Calculated properties

Al₃PAsSb [Imm2, No. 44], (010) slab, 8.2 Å film | PBE | mean distance to the nearest neighbour 2.454 Å | distance between the film's outermost nuclei 6.855 Å | shortest distance between two atoms 2.354 Å
tantalum arsenide [I4₁md, No. 109], (110) slab, 3.6 Å film | PBE | surface energy 1.7 J/m2
Ti₂SnN₃Br [P4/mmm, No. 123] | PBEsol | density of states within about 0.4 eV of the Fermi level 0.454 states/eV per atom
WMoGeSi₃ [Amm2, No. 38], (010) slab, 6.8 Å film | AM05 | calculated band gap 0.0 eV